Computed values

compound	space group	method	bulk modulus B<sub>0</sub> [GPa]	lab value
Cd3N2	P63/mmc	MACE-MPA-0 (machine-learned potential)	101	-
BaGe<sub>2</sub>Mg<sub>4</sub>Si	No. 123	DFT-PBEsol	52	-
VW<sub>3</sub>	No. 123	MACE-MPA-0 (machine-learned potential)	340	-
BaSrSTe	R3m	PET-MAD-S 1.6 (machine-learned potential)	40	-
CaMg<sub>2</sub>Pd<sub>4</sub>Y	No. 187	DFT-PBEsol	80	-
BaNi3Li2	P6/mmm	MACE-MPA-0 (machine-learned potential)	57	-
TaNbP2O10	Amm2	DFT-PBEsol	125	-
ordered Hf<sub>0.5</sub>Ti<sub>0.5</sub>Fe<sub>2</sub>	No. 216	SevenNet-0 (machine-learned potential)	153	-
Cu<sub>2</sub>S<sub>3</sub>Si	No. 44	MACE-MPA-0 (machine-learned potential)	78	-
Al<sub>2</sub>Au<sub>3</sub>RhS<sub>6</sub>	No. 12	DFT-PBEsol	95	-
Pt	No. 194	DFT-PBEsol	288	Pt (phase not stated): bulk modulus = 282.7 GPa (single crystal, 300 K, from cubic single-crystal elastic constants)
GeNbPd	No. 194	DFT-HSE06	194	-